Relaxed structures from a DFT study of F on O's site next to interstitial H in BeO (P63mc)

They can include metastable forms, forms that only their symmetry keeps from distorting, and reference structures, such as a clean host or a free molecule. Many lattices were held, and may come from another functional. Learned potentials proposed many of the starting structures, and made any amorphous part.

A supercell with the defect (52 Be, 1 F, 1 H and 51 O atoms), relaxed in r2SCAN:
105
Lattice="2.6907 -9.321 0 -9.4176 2.3303 0 0 -4.6605 -8.7411" pbc="T T T"
Be -0.013 -12.423 -8.736
Be -6.72 -10.089 -8.732
Be 1.318 -10.1 -8.732
Be -8.047 -3.078 -8.735
Be -4.058 -9.919 -8.622
Be -1.323 -9.922 -8.621
H -2.69 -9.779 -8.516
O 0 -12.428 -7.087
O -6.74 -10.094 -7.082
O 1.354 -10.093 -7.08
O -5.393 -7.753 -7.089
O -2.689 -7.772 -7.077
O 0.016 -7.751 -7.088
O -6.726 -5.43 -7.086
O -4.037 -5.439 -7.09
O -1.343 -5.436 -7.088
O -8.07 -3.098 -7.085
O -5.381 -3.087 -7.139
O -4.107 -10.081 -7
O -1.273 -10.082 -6.999
Be -2.69 -10.84 -6.575
Be -5.386 -6.208 -6.555
Be -2.689 -6.216 -6.563
Be 0.006 -6.209 -6.556
Be -6.733 -3.874 -6.558
Be -4.033 -3.877 -6.564
Be -1.351 -3.884 -6.557
Be 0.03 -10.879 -6.522
Be -6.726 -8.539 -6.549
Be -4.055 -8.528 -6.531
Be -1.323 -8.529 -6.53
Be 1.35 -8.539 -6.546
Be -8.102 -1.555 -6.523
O 0.02 -10.887 -4.882
O -6.723 -8.541 -4.898
O -4.052 -8.545 -4.907
O -1.326 -8.547 -4.905
O 1.35 -8.543 -4.894
O -5.384 -6.21 -4.905
O -2.691 -6.217 -4.908
O 0 -6.218 -4.904
O -6.729 -3.881 -4.909
O -4.041 -3.879 -4.916
O -1.347 -3.886 -4.905
O -8.09 -1.567 -4.884
O -5.382 -1.555 -4.914
Be -1.337 -10.111 -4.379
Be 1.353 -10.098 -4.355
Be -5.382 -7.762 -4.364
Be -2.689 -7.803 -4.421
Be 0.005 -7.767 -4.361
Be -6.724 -5.435 -4.364
Be -4.044 -5.431 -4.392
Be -1.337 -5.435 -4.387
Be -8.08 -3.113 -4.359
Be -5.388 -3.102 -4.378
Be -2.688 -3.113 -4.365
Be -0.002 -3.104 -4.364
Be -6.735 -0.788 -4.382
O -2.687 -7.853 -2.822
O 1.352 -10.096 -2.708
O -5.37 -7.76 -2.713
O -0.002 -7.771 -2.708
O -6.717 -5.44 -2.709
O -4.024 -5.443 -2.735
O -1.355 -5.446 -2.731
O -8.089 -3.12 -2.708
O -5.396 -3.113 -2.736
O -2.689 -3.118 -2.719
O 0.007 -3.099 -2.725
O -6.735 -0.799 -2.732
O -4.029 -0.805 -2.727
Be -2.69 -6.294 -2.393
Be -4.041 -8.577 -2.213
Be -1.337 -8.583 -2.211
Be 1.351 -8.543 -2.175
Be -5.359 -6.205 -2.166
Be -0.024 -6.216 -2.162
Be -6.737 -3.887 -2.181
Be -4.048 -3.875 -2.193
Be -1.335 -3.874 -2.189
Be -8.078 -1.563 -2.187
Be -5.386 -1.564 -2.194
Be -2.682 -1.567 -2.178
Be 0.01 -1.543 -2.179
F -2.69 -6.658 -0.871
O -4.115 -3.789 -0.565
O -1.265 -3.787 -0.562
O -1.32 -8.613 -0.544
O 1.35 -8.531 -0.527
O -5.321 -6.174 -0.509
O -0.067 -6.193 -0.507
O -6.757 -3.879 -0.53
O -8.074 -1.563 -0.533
O -2.675 -1.566 -0.529
O -5.398 -1.541 -0.54
O 0.028 -1.508 -0.532
O -6.749 0.719 -0.545
Be -2.687 -7.961 -0.017
Be -5.426 -3.069 -0.005
Be -2.685 -3.145 0.001
Be 0.039 -3.054 -0.004
Be -6.745 -0.802 0
Be -4.016 -0.819 -0.003
Be -1.34 -0.771 0

A supercell with the defect (52 Be, 1 F, 1 H and 51 O atoms), relaxed in HSE06:
105
Lattice="2.6907 -9.321 0 -9.4176 2.3303 0 0 -4.6605 -8.7411" pbc="T T T"
Be -0.012 -12.423 -8.736
Be -6.721 -10.09 -8.732
Be 1.319 -10.1 -8.732
Be -2.685 -7.807 -8.739
Be -6.745 -5.463 -8.74
Be -8.048 -3.078 -8.736
Be -4.064 -9.916 -8.62
Be -1.317 -9.92 -8.619
H -2.69 -9.784 -8.518
O 0 -12.428 -7.087
O -6.74 -10.093 -7.082
O 1.355 -10.093 -7.08
O -5.393 -7.752 -7.089
O -2.689 -7.772 -7.076
O 0.016 -7.75 -7.088
O -6.726 -5.43 -7.086
O -4.037 -5.438 -7.09
O -1.343 -5.436 -7.088
O -8.07 -3.098 -7.085
O -5.381 -3.088 -7.138
O -4.107 -10.079 -7
O -1.273 -10.081 -6.999
Be -2.69 -10.839 -6.575
Be -5.386 -6.208 -6.554
Be -2.689 -6.215 -6.562
Be 0.006 -6.208 -6.555
Be -6.732 -3.873 -6.559
Be -4.034 -3.876 -6.565
Be -1.351 -3.884 -6.556
Be 0.031 -10.879 -6.522
Be -6.726 -8.539 -6.549
Be -4.055 -8.526 -6.532
Be -1.323 -8.528 -6.53
Be 1.35 -8.539 -6.546
Be -8.103 -1.555 -6.523
O 0.02 -10.887 -4.882
O -6.724 -8.541 -4.898
O -4.053 -8.545 -4.907
O -1.326 -8.548 -4.905
O 1.35 -8.543 -4.894
O -5.384 -6.21 -4.905
O -2.691 -6.217 -4.908
O 0.001 -6.218 -4.904
O -6.729 -3.882 -4.909
O -4.041 -3.879 -4.916
O -1.347 -3.886 -4.905
O -8.09 -1.567 -4.884
O -5.382 -1.555 -4.915
Be -1.337 -10.111 -4.379
Be 1.353 -10.098 -4.355
Be -5.383 -7.762 -4.364
Be -2.689 -7.802 -4.422
Be 0.006 -7.767 -4.361
Be -6.724 -5.435 -4.364
Be -4.044 -5.431 -4.391
Be -1.338 -5.435 -4.387
Be -8.079 -3.114 -4.359
Be -5.388 -3.103 -4.378
Be -2.688 -3.113 -4.365
Be -0.002 -3.104 -4.364
Be -6.735 -0.787 -4.382
O -2.687 -7.854 -2.822
O 1.352 -10.096 -2.708
O -5.371 -7.76 -2.713
O -0.001 -7.771 -2.708
O -6.718 -5.439 -2.709
O -4.025 -5.443 -2.736
O -1.354 -5.445 -2.732
O -8.088 -3.12 -2.708
O -5.395 -3.112 -2.736
O -2.689 -3.118 -2.718
O 0.007 -3.099 -2.725
O -6.735 -0.8 -2.732
O -4.028 -0.806 -2.728
Be -2.69 -6.295 -2.393
Be -4.041 -8.577 -2.213
Be -1.337 -8.583 -2.211
Be 1.35 -8.543 -2.175
Be -5.361 -6.205 -2.166
Be -0.023 -6.216 -2.163
Be -6.737 -3.886 -2.181
Be -4.048 -3.875 -2.194
Be -1.334 -3.874 -2.189
Be -8.078 -1.563 -2.187
Be -5.386 -1.564 -2.194
Be -2.682 -1.568 -2.177
Be 0.009 -1.544 -2.179
F -2.69 -6.66 -0.874
O -4.115 -3.789 -0.564
O -1.265 -3.788 -0.56
O -1.319 -8.614 -0.545
O 1.35 -8.531 -0.527
O -5.324 -6.174 -0.509
O -0.063 -6.193 -0.507
O -6.756 -3.879 -0.53
O -8.074 -1.562 -0.533
O -2.675 -1.568 -0.529
O -5.398 -1.541 -0.54
O 0.027 -1.509 -0.532
O -6.75 0.719 -0.546
Be -2.687 -7.959 -0.019
Be -5.426 -3.069 -0.005
Be 0.04 -3.054 -0.004
Be -4.017 -0.82 -0.003
Be -1.341 -0.771 0

A supercell with the defect (52 Be, 1 F, 1 H and 51 O atoms), relaxed in PBEsol:
105
Lattice="2.6907 -9.321 0 -9.4176 2.3303 0 0 -4.6605 -8.7411" pbc="T T T"
Be -0.011 -12.424 -8.736
Be -6.72 -10.091 -8.733
Be 1.317 -10.101 -8.732
Be -2.686 -7.827 -8.739
Be -6.744 -5.461 -8.739
Be -8.048 -3.077 -8.735
Be -4.064 -9.923 -8.627
Be -1.318 -9.927 -8.626
H -2.69 -9.735 -8.486
O 0 -12.429 -7.087
O -6.74 -10.095 -7.083
O 1.356 -10.093 -7.081
O -5.392 -7.753 -7.091
O -2.689 -7.773 -7.074
O 0.016 -7.753 -7.089
O -6.726 -5.429 -7.087
O -4.037 -5.438 -7.09
O -1.344 -5.438 -7.088
O -8.071 -3.099 -7.086
O -5.381 -3.087 -7.136
O -4.11 -10.084 -7
O -1.27 -10.086 -7
Be -2.69 -10.837 -6.578
Be -5.386 -6.208 -6.555
Be -2.689 -6.216 -6.563
Be 0.005 -6.21 -6.556
Be -6.732 -3.873 -6.558
Be -4.034 -3.877 -6.565
Be -1.351 -3.886 -6.557
Be 0.035 -10.883 -6.521
Be -6.725 -8.54 -6.549
Be -4.054 -8.528 -6.533
Be -1.323 -8.53 -6.532
Be 1.35 -8.54 -6.546
Be -8.106 -1.558 -6.522
O 0.021 -10.888 -4.881
O -6.723 -8.541 -4.899
O -4.052 -8.545 -4.906
O -1.326 -8.548 -4.903
O 1.349 -8.544 -4.895
O -5.385 -6.211 -4.906
O -2.691 -6.218 -4.907
O 0 -6.219 -4.905
O -6.73 -3.882 -4.91
O -4.042 -3.879 -4.917
O -1.347 -3.887 -4.906
O -8.091 -1.568 -4.883
O -5.382 -1.555 -4.917
Be -1.337 -10.112 -4.379
Be 1.353 -10.099 -4.355
Be -5.383 -7.762 -4.364
Be -2.689 -7.801 -4.42
Be 0.006 -7.768 -4.361
Be -6.725 -5.435 -4.364
Be -4.044 -5.431 -4.392
Be -1.337 -5.436 -4.387
Be -8.079 -3.115 -4.359
Be -5.389 -3.102 -4.38
Be -2.689 -3.114 -4.365
Be -0.002 -3.104 -4.365
Be -6.735 -0.787 -4.382
O -2.686 -7.849 -2.813
O 1.351 -10.097 -2.708
O -5.371 -7.759 -2.714
O -0.001 -7.771 -2.708
O -6.718 -5.44 -2.71
O -4.026 -5.441 -2.736
O -1.352 -5.444 -2.732
O -8.088 -3.12 -2.709
O -5.397 -3.112 -2.738
O -2.689 -3.12 -2.72
O 0.009 -3.098 -2.727
O -6.734 -0.798 -2.733
O -4.028 -0.806 -2.727
Be -2.69 -6.289 -2.392
Be -4.041 -8.575 -2.211
Be -1.336 -8.582 -2.209
Be 1.35 -8.545 -2.175
Be -5.363 -6.205 -2.167
Be -0.021 -6.217 -2.163
Be -6.737 -3.886 -2.181
Be -4.05 -3.875 -2.197
Be -1.332 -3.874 -2.193
Be -8.077 -1.563 -2.187
Be -5.386 -1.563 -2.194
Be -2.682 -1.57 -2.175
Be 0.01 -1.544 -2.179
F -2.69 -6.63 -0.853
O -4.122 -3.79 -0.572
O -1.259 -3.79 -0.568
O -1.319 -8.611 -0.545
O 1.35 -8.534 -0.528
O -5.324 -6.175 -0.511
O -0.065 -6.196 -0.509
O -6.759 -3.88 -0.531
O -8.072 -1.563 -0.534
O -2.675 -1.574 -0.528
O -5.398 -1.539 -0.541
O 0.028 -1.508 -0.533
O -6.749 0.724 -0.547
Be -2.686 -7.956 -0.014
Be -5.43 -3.069 -0.005
Be 0.043 -3.054 -0.004
Be -4.016 -0.823 -0.003
Be -1.342 -0.776 0

A supercell with the defect (52 Be, 1 F, 1 H and 51 O atoms), relaxed in RPBE:
105
Lattice="2.6907 -9.321 0 -9.4176 2.3303 0 0 -4.6605 -8.7411" pbc="T T T"
Be -0.01 -12.423 -8.737
Be -6.718 -10.092 -8.734
Be 1.314 -10.101 -8.733
Be -2.686 -7.834 -8.739
Be -6.743 -5.461 -8.74
Be -8.048 -3.077 -8.736
Be -4.049 -9.922 -8.628
Be -1.333 -9.927 -8.628
H -2.69 -9.705 -8.477
O 0.001 -12.43 -7.088
O -6.739 -10.096 -7.083
O 1.355 -10.094 -7.082
O -5.391 -7.755 -7.092
O -2.689 -7.773 -7.074
O 0.014 -7.755 -7.09
O -6.726 -5.43 -7.087
O -4.037 -5.439 -7.09
O -1.344 -5.439 -7.088
O -8.071 -3.101 -7.086
O -5.381 -3.088 -7.135
O -4.106 -10.088 -7.002
O -1.274 -10.091 -7.001
Be -2.69 -10.84 -6.573
Be -6.725 -8.541 -6.551
Be -5.386 -6.209 -6.555
Be -2.689 -6.217 -6.564
Be 0.004 -6.212 -6.556
Be -6.732 -3.874 -6.558
Be -4.034 -3.878 -6.565
Be -1.35 -3.887 -6.558
Be 0.033 -10.884 -6.523
Be -4.053 -8.531 -6.534
Be -1.325 -8.532 -6.533
Be 1.349 -8.541 -6.547
Be -8.105 -1.56 -6.524
O 0.02 -10.888 -4.882
O -6.723 -8.542 -4.9
O -4.052 -8.545 -4.905
O -1.327 -8.549 -4.903
O 1.349 -8.545 -4.895
O -5.384 -6.211 -4.906
O -2.691 -6.218 -4.907
O 0 -6.22 -4.905
O -6.73 -3.883 -4.91
O -4.042 -3.88 -4.917
O -1.347 -3.887 -4.907
O -8.09 -1.569 -4.884
O -5.382 -1.555 -4.914
Be -1.337 -10.112 -4.378
Be 1.353 -10.099 -4.355
Be -5.383 -7.762 -4.364
Be -2.689 -7.801 -4.419
Be 0.006 -7.768 -4.361
Be -6.725 -5.436 -4.364
Be -4.044 -5.431 -4.392
Be -1.337 -5.436 -4.388
Be -8.079 -3.115 -4.359
Be -5.389 -3.103 -4.38
Be -2.689 -3.114 -4.366
Be -0.002 -3.104 -4.367
Be -6.735 -0.788 -4.382
O -2.686 -7.845 -2.807
O 1.351 -10.098 -2.708
O -5.371 -7.759 -2.713
O -0.001 -7.771 -2.708
O -6.718 -5.44 -2.71
O -4.026 -5.441 -2.736
O -1.353 -5.444 -2.732
O -8.089 -3.12 -2.709
O -5.398 -3.111 -2.739
O -2.689 -3.119 -2.722
O 0.009 -3.097 -2.729
O -6.733 -0.797 -2.732
O -4.028 -0.805 -2.726
Be -2.69 -6.285 -2.391
Be -4.041 -8.574 -2.21
Be -1.335 -8.582 -2.208
Be 1.35 -8.545 -2.175
Be -5.362 -6.205 -2.166
Be -0.021 -6.216 -2.162
Be -6.738 -3.887 -2.182
Be -4.051 -3.873 -2.2
Be -1.332 -3.873 -2.196
Be -8.077 -1.562 -2.188
Be -5.386 -1.564 -2.194
Be -2.682 -1.571 -2.175
Be 0.01 -1.544 -2.18
F -2.689 -6.611 -0.837
O -4.123 -3.791 -0.577
O -1.258 -3.79 -0.573
O -1.319 -8.609 -0.545
O 1.35 -8.534 -0.528
O -5.321 -6.175 -0.511
O -0.068 -6.195 -0.508
O -6.76 -3.88 -0.531
O -8.071 -1.562 -0.535
O -2.675 -1.575 -0.527
O -5.398 -1.539 -0.541
O 0.028 -1.508 -0.533
O -6.747 0.727 -0.546
Be -2.686 -7.956 -0.01
Be -5.431 -3.071 -0.006
Be 0.042 -3.055 -0.005
Be -4.015 -0.824 -0.003
Be -1.343 -0.776 -0.001
